{"compound": "CaHgGa2Cl8", "space_group": "R-3", "method": "r2SCAN+rVV10", "average partial charge on calcium by Bader partitioning [e]": 1.62, "average partial charge on mercury by Bader partitioning [e]": 0.02, "average partial charge on gallium by Bader partitioning [e]": 1.67, "average partial charge on chlorine by Bader partitioning [e]": -0.62}
{"compound": "CaSc4Cu5", "space_group": "P4/mmm", "method": "r²SCAN", "average partial charge on calcium by Bader partitioning [e]": 1.26, "average partial charge on scandium by Bader partitioning [e]": 1.49, "average partial charge on copper by Bader partitioning [e]": -1.44}
{"compound": "orthorhombic GaIn2Ba", "space_group": "Amm2", "method": "r²SCAN", "average partial charge on barium by Bader partitioning [e]": 1.16, "average partial charge on indium by Bader partitioning [e]": -0.35, "average partial charge on gallium by Bader partitioning [e]": -0.45}
{"compound": "triclinic OsEuO4", "space_group": "P-1", "method": "r²SCAN", "average partial charge on europium by Bader partitioning [e]": 2.06, "average partial charge on osmium by Bader partitioning [e]": 2.42, "average partial charge on oxygen by Bader partitioning [e]": -1.12}